{"compound": "intermetallic PdIn", "system": "film, in (001) orientation,, approximately 10 Å thick, with Al on the outermost In sites", "method": "r²SCAN", "D(E) averaged from about 0.2 eV below to about 0.2 eV above EF [states/eV per atom]": 0.277}
{"compound": "LaTe2S", "system": "sheet", "method": "r2SCAN+SOC", "D(E) averaged from about 0.4 eV below to about 0.4 eV above EF [states/eV per atom]": 0.173}